Calculated properties

Q: What does optB88-vdW give for a neutral missing Sn atom in trigonal La3PdSn3Ge2 (P31m, no. 157) (pure-element reservoirs, 27-atom supercell) (remark: doubtful: it includes the strain energy of another functional's geometry)?
A: The E_form is 0.64 eV.

Q: What does LAK give for a neutral missing Cs atom (11-fold site) in rhombohedral Cs4BeP2 (R-3m, no. 166) (pure-element reservoirs, 28-atom supercell) (remark: doubtful: it includes the strain energy of another functional's geometry)?
A: The E_form is 1.75 eV.

Q: What does MS1 give for a neutral missing Y atom in rhombohedral Ca3Y3AgS8 (R-3m, no. 166) (pure-element reservoirs, 30-atom supercell) (remark: doubtful: it includes the strain energy of another functional's geometry)?
A: The E_form is 5.53 eV.

Q: What does GGA-PBEsol give for a neutral Co-on-Mg antisite in MgRhCoSi (F-43m) (32-atom cell, from the pure elements)?
A: The E_form is 1.02 eV.

Task: estimate the PET-OMat-S (machine-learned potential) result for a neutral Rh-on-P antisite in La3Rh9P2 (P-3m1) (28-atom cell, from the pure elements).
Answer: E_form 4.47 eV

Q: What does MS0 give for a neutral Hf interstitial in hexagonal Hf3C2Sb (P63/mmc, no. 194) (pure-element reservoirs, 36-atom supercell) (remark: doubtful: it includes the strain energy of another functional's geometry)?
A: The E_form is 4.25 eV.

Q: What does PET-OMat-S+D3(BJ) (machine-learned potential) give for a neutral Ga-on-In antisite defect (site 2 of 2) in monoclinic In2GaAs3 (P21, no. 4) (pure-element reservoirs, 24-atom supercell)?
A: The E_form is -0.20 eV.

Task: estimate the TM result for a neutral missing As atom (next to 4 As, 4 Nb and 1 Ti) in tetragonal TiNbSi2As2 (P4mm, no. 99) (pure-element reservoirs, 24-atom supercell) (remark: doubtful: it includes the strain energy of another functional's geometry).
Answer: E_form 3.43 eV